Simulation summary

## clean (0001) surface of ruthenium, bis(ethylcyclopentadienyl)ruthenium adsorbed on a full inhibitor layer of aniline (bound by aniline → C6H6N* + ½ H2; 1.9 per nm²), 1.57 nm² supercell
r²SCAN+rVV10 results
shortest distance from the molecule's H to the surface's Ru: 2.76 Å
height of the precursor's Ru above the undisturbed layer's top heavy atom: 3.2 Å
net Bader charge of the adsorbed molecule: -0.05 e